Crystal; Space group; Case; Functional; Remark; Result
m-ZrO₂; -; Fe-for-Zr substitution (FeZr), charge +2, spin 3, about C1 symmetry, nucleus: O with 1 Fe at 2.21 Å and 2 Zr at 2.25 to 2.30 Å, 2.21 Å from the atom with the most spin; r2SCAN on HSE06 geometries; in a test radical the isotropic part was over 25% off the all-electron value; "¹⁷O isotropic hyperfine coupling constant -25.6 MHz; uniaxial hyperfine constant b of the oxygen-17 nucleus (A∥ = a + 2b) -18.4 MHz"
sapphire (Al₂O₃); -; Zn-for-Al substitution (ZnAl), charge 0, spin 1/2, about C1 symmetry, nucleus: O with 3 Al at 1.85 to 1.94 Å and 1 Zn at 2.11 Å, 2.6 Å from the atom with the most spin; HSE06 hybrid DFT; -; "¹⁷O isotropic hyperfine coupling constant -11.7 MHz; uniaxial hyperfine constant b of the oxygen-17 nucleus (A∥ = a + 2b) -15.9 MHz; ¹⁷O quadrupole coupling constant 2.78 MHz; asymmetry parameter η 0.39; ∫(ρ↑ − ρ↓) dV over the atom's Voronoi cell 0.091 electrons; site-projected net spin of s character (PAW sphere) 0.002 electrons"
monoclinic HfO2; P21/c; interstitial Mo, charge -1, spin 1/2, about C1 symmetry, nucleus: O with 4 Hf at 2.16 to 2.25 Å, 3.04 Å from the atom with the most spin; PBEsol on HSE06 geometries; -; "¹⁷O isotropic hyperfine coupling constant -31.0 MHz; uniaxial hyperfine constant b of the oxygen-17 nucleus (A∥ = a + 2b) -4.55 MHz; ¹⁷O quadrupole coupling constant -0.57 MHz; ∫(ρ↑ − ρ↓) dV over the atom's Voronoi cell 0.047 electrons"
α-quartz SiO₂; P3₂21, trigonal; Ga-for-Si substitution (GaSi), charge +1, spin 1, about C1 symmetry, nucleus: O with 2 Si at 1.60 to 1.64 Å, 2.48 Å from the atom with the most spin; r2SCAN on HSE06 geometries; "HSE06, which gave the structure, may spread the hole too far; in a test radical the isotropic part was over 25% off the all-electron value"; "¹⁷O isotropic hyperfine coupling constant -10.4 MHz; uniaxial hyperfine constant b of the oxygen-17 nucleus (A∥ = a + 2b) -11.1 MHz"
ZnGaInO₄; P2/m, monoclinic; N-vacancy pair (NO–VIn), Ga and Zn ordered in rows, charge 0, spin 1, on the In site with 6 O at a mean 2.19 Å and the O site with 1 Ga and 3 In at a mean 2.15 Å, about C1 symmetry, nucleus: O with 1 Zn at 2.02 Å and 3 In at 2.13 to 2.17 Å, 2.97 Å from the atom with the most spin; HSE06 hybrid DFT; -; "¹⁷O isotropic hyperfine coupling constant -7.80 MHz; uniaxial hyperfine constant b of the oxygen-17 nucleus (A∥ = a + 2b) -1.82 MHz; ¹⁷O quadrupole coupling constant 0.81 MHz; asymmetry parameter η 0.86; ∫(ρ↑ − ρ↓) dV over the atom's Voronoi cell 0.031 electrons; site-projected net spin of s character (PAW sphere) 0.002 electrons"
beta-Ga₂O₃; C2/m, monoclinic; gallium–oxygen divacancy (VGa–VO), charge 0, spin 1/2, on the Ga site with 4 O at a mean 1.84 Å and the O site with 3 Ga at a mean 1.91 Å, about Cs symmetry, nucleus: O with 2 Ga at 1.96 to 1.98 Å, with the most spin; PBEsol on HSE06 geometries; -; "¹⁷O isotropic hyperfine coupling constant -27.1 MHz; uniaxial hyperfine constant b of the oxygen-17 nucleus (A∥ = a + 2b) -107 MHz; ¹⁷O quadrupole coupling constant -10.3 MHz; ∫(ρ↑ − ρ↓) dV over the atom's Voronoi cell 0.743 electrons"
HfZrO4; Pc; Ga on Hf's site, polar orthorhombic phase, Hf and Zr in alternate (001) planes, charge -2, spin 1/2, about C1 symmetry, nucleus: O with 2 Zr at 2.06 to 2.16 Å and 1 Hf at 2.09 Å, 2.67 Å from the atom with the most spin; r2SCAN on HSE06 geometries; "this charge is never the stable one; in a test radical the isotropic part was over 25% off the all-electron value"; "¹⁷O isotropic hyperfine coupling constant -37.2 MHz; uniaxial hyperfine constant b of the oxygen-17 nucleus (A∥ = a + 2b) -3.63 MHz"